Within DFT-r2SCAN, a Zn atom (bonded to 5 O; 3.70 Å from the defect) at an O vacancy with one H 2.6 Å away (charge +1; as H on metal; the missing O was bonded to 1 In and 3 Zn; the metals nearest to the vacant site are Zn at 2.4 Å, Zn at 2.6 Å, Zn at 2.7 Å, In at 2.9 Å and Zn at 3.1 Å) in a-In-Zn-O (cation ratio In:Zn = 1:5) (remark: not checked against measurements; a learned potential made the glass; includes a lasting rearrangement of the glass; without the cell's charged background, about 0.2 eV higher per unit of positive charge; with the core hole its sign may differ) is found to have a Zn 1s XPS binding energy shift (initial-state approximation) referenced to the mean of all Zn sites in the defect-free film of -0.30 eV and an initial-state contribution to the Zn 1s binding energy shift, referenced to the same atom with no defect present of 0.07 eV.
A Zn atom (with a share of the trapped electrons; neighbours O at 1.90, 1.93, 1.96 and 2.20 Å; nearest metal Zn at 2.92 Å; 2.23 Å from the defect) at an O vacancy (charge 0; the missing O was bonded to 2 In and 2 Zn; nearest metals Zn at 2.1 Å, Zn at 2.2 Å, In at 2.3 Å, In at 2.6 Å and Zn at 3.3 Å) in a-In-Zn-O (cation ratio In:Zn = 1:2) was studied in DFT-r2SCAN (remark: not checked against measurements; a learned potential made the glass; with the core hole its sign may differ), where its Zn 1s XPS binding energy shift (initial-state approximation) referenced to the mean of all Zn sites in the defect-free film equals 0.17 eV and its initial-state contribution to the Zn 1s binding energy shift, referenced to the same atom with no defect present equals 0.29 eV.